Simulation summary

At the r²SCAN+rVV10//rev-vdW-DF2 level, CH2* + O* → CH* + OH* on Mo(321) (remark: the same calculation in rev-vdW-DF2 missed its lab check) shows an activation barrier from reactants adsorbed at infinite separation of 1.07 eV. According to optB88-vdW//rev-vdW-DF2, CHCHCHCHCHO* + O* → CHCHCHCHCO* + OH* on Rh(111) (remark: the same calculation in rev-vdW-DF2 missed its lab check; a lower path, on which other bonds change too, may exist) has an activation barrier from reactants adsorbed at infinite separation of 1.77 eV. According to r²SCAN+rVV10//rev-vdW-DF2, the reaction Ru(EtCp)2* + O* → Ru(cyclo[C(CH2CH3)CCHCHCH])(EtCp)* + OH* on Ru(10-15) (remark: the same calculation in rev-vdW-DF2 missed its lab check) has an activation barrier from reactants adsorbed at infinite separation of 1.43 eV. At the RPBE//rev-vdW-DF2 level, the reaction ScI3* + AlCl2* → AlCl2I* + ScI2* on Al/Sc-terminated Al3Sc(111) (remark: the barrier may be too low, as DFT didn't follow the whole path; a lower minimum lies just before the saddle; the top lies below the separated reactants or products) shows an activation barrier from reactants adsorbed at infinite separation of 0.66 eV.